* CuBe$_{2}$BS$_{4}$ (Pmn2$_{1}$): r2SCAN meta-GGA total magnetic moment per atom 0.0 μB/atom
* CaRh$_{2}$Ge$_{2}$ (I4/mmm): isotropic Eliashberg theory in PBEsol T$_{c}$ (isotropic Migdal–Eliashberg) 0.0 K
* B2 LiPd: r2SCAN meta-GGA formation energy per atom -0.4 eV atom⁻¹
* Hf2Zr3Ir3N (P63/mcm): PBEsol, quasi-harmonic to first order direction-averaged linear CTE at room temperature from PBEsol 9.1 ×10⁻⁶ K⁻¹, average linear thermal expansion coefficient from 300 to 1000 K calculated with PBEsol 9.6 ×10⁻⁶ K⁻¹, Grüneisen γ (PBEsol, 300 K) 2.30, isochoric thermal pressure coefficient at room temperature calculated with the PBEsol functional 5.44 MPa/K
* Lu7Zr3Sb7 (P4/nmm): r²SCAN+rVV10 degree of current spin polarization (negative when minority-spin dominated) 0.0 %, r.m.s. velocity on the Fermi surface 3.51 10⁵ m/s, minimum plasma energy ħω_p over all directions 0.52 eV, ρ$_{0λ}$ 33.9 10⁻¹⁶ Ω m², product of bulk resistivity and mean free path along the most favourable axis 23.1 10⁻¹⁶ Ω m², ρ × λ (worst-case axis) 540.6 10⁻¹⁶ Ω m²
* Ti$_{4}$MoB$_{2}$ (Cmmm): r2SCAN meta-GGA total magnetic moment per atom 0.0 μB/atom
* Tl$_{2}$La$_{2}$SnTe$_{5}$ (Cm): r²SCAN+rVV10 calculated band-gap energy 1.3 eV
* LaRhIn$_{5}$ (P4/mmm): r2SCAN meta-GGA resistivity ρ at 300 K 14 μΩ cm